Calculated properties

Formula, Space group, Case, Theory, Result
cubic V3Si, -, "ε = +1.5% along [111], all other strain components zero", PET-OMAD-S (machine-learned potential), "energy difference ΔE with respect to the unstrained lattice 2.553 meV/atom; uniaxial stress (+ tensile, − compressive) 4.282 GPa"
SrSc2S3O, Cmc21, +1.5% biaxial strain in the (001) plane, PET-OMat-S+D3(BJ) (machine-learned potential), energy difference ΔE with respect to the unstrained lattice 3.384 meV/atom; avg. in-plane stress (+ = tension) 1.844 GPa